fluorinated m-HfO2(-111) with 18.3 F/nm², reaction Hf* + 4 F* + 2 Si(CH3)3(OCH3)(g) → Hf vacancy + HfF2(OCH3)2(g) + 2 SiF(CH3)3(g) at a top Hf atom (originally bonded to 6 F; already out on the surface, 6.3 Å from its lattice site), surface: rebuilt, cell area: 1.31 nm²; ωB97M-V//r²SCAN+rVV10 (remark: r2SCAN+rVV10 missed its lab check on which materials etch; the surface has many rebuilt forms, and lower ones may exist; the surface is metastable, as it has a lower form); overall reaction energy per removed atom 2.31 eV
CuBr(110), reaction Cu* + Br* + Hhfac(g) → Cu vacancy + Cu(hfac)(g) + HBr(g) at a top Cu atom (originally bonded to 3 Br), 1.78 nm² cell; HSE06-D3(BJ)//r²SCAN+rVV10 (remark: r2SCAN+rVV10 missed its lab check on which materials etch; the whole slab distorted, so it may not be the real surface); overall reaction energy per removed atom 3.48 eV
(110) MgF2, reaction Mg* + 2 F* + 2 C2H6(g) → Mg vacancy + Mg(C2H5)2(g) + 2 HF(g) at a top Mg atom (originally bonded to 5 F), periodic surface cell, 1.58 nm² in area; RPBE//r²SCAN+rVV10 (remark: r2SCAN+rVV10 missed its lab check on which materials etch); overall reaction energy per removed atom 8.76 eV
bulk GaF3 crystal (space group R-3c), etch reaction GaF3(s) + 2 Hdmae(g) → GaF(dmae)2(g) + 2 HF(g) (dmae = 2-dimethylaminoethoxide); r²SCAN+rVV10; overall reaction energy per removed atom 1.47 eV